r²SCAN molecular dynamics gives the recoil ejection of Cl from the surface of chlorinated monoclinic HfO2(-111), with 2.3 terminal Cl and 6.9 bridging Cl per nm² (kick 25° from the outward normal at a random open azimuth to the Cl atom, which has 1 Cl-Hf bond to the surface and is outermost, 1.31 nm² cell at 0 K) (remark: not checked against measurements; the fragment may still share charge with the slab where its flight was stopped) an estimated asymptotic outward kinetic energy of Cl for an initial recoil energy of 6.091 eV of 0.16 eV.

r²SCAN molecular dynamics predicts that the recoil ejection of Cl from the surface of (111)-oriented Si slab with each top Si atom singly terminated by Cl (kick 25° from the outward normal at a random open azimuth to the Cl atom, which has 1 Cl-Si bond to the surface and is outermost, 1.15 nm² cell at 0 K) (remark: not checked against measurements) has an estimated asymptotic outward kinetic energy of Cl for an initial recoil energy of 5.496 eV of 0.34 eV and an estimated asymptotic outward kinetic energy of Cl for an initial recoil energy of 6.545 eV of 1.29 eV.

r²SCAN molecular dynamics gives the recoil ejection of Cl from the surface of initially bare TiN(100), then modified (N replaced by 3 Cl: 1.4 per nm²) (kick along the outward normal to the Cl atom, which has 4 Cl-Ti bonds to the surface and lies 0.95 Å below the highest atom, 0.71 nm² cell at 0 K) (remark: not checked against measurements) an estimated asymptotic outward kinetic energy of Cl for an initial recoil energy of 5.047 eV of 0.32 eV and an estimated asymptotic outward kinetic energy of Cl for an initial recoil energy of 6.718 eV of 1.94 eV.

r²SCAN molecular dynamics gives the recoil ejection of Cl from the surface of (100)-oriented copper with 1.0 × 10¹⁴ chlorine atoms/cm² added to its bare surface (PKA: outermost Cl with 4 Cl–Cu bonds to the surface, direction: outward normal, cell: 1.01 nm², temperature: 0 K) (remark: not checked against measurements) an estimated asymptotic outward kinetic energy of Cl for an initial recoil energy of 5.344 eV of 1.70 eV.